Calculations on NiSi (Pnma) (stoichiometric crystal) with RPBE + transition-state theory with r2SCAN vibrations (remark: the same calculation in r2SCAN missed its lab check on diffusion in compounds; a lower path may exist) yield a diffusion activation energy Q of Ni in the c direction at 300 °C (net atomic transport, not tracer) of 3.04 eV, a log₁₀ of the c-axis Ni diffusivity for net mass transport (not the tracer diffusivity) in cm²/s at 100 °C of -40.3, a log₁₀ of the c-axis Ni diffusivity for net mass transport (not the tracer diffusivity) in cm²/s at 300 °C of -26.0 and a log₁₀ of the c-axis Ni diffusivity for net mass transport (not the tracer diffusivity) in cm²/s at 400 °C of -22.0.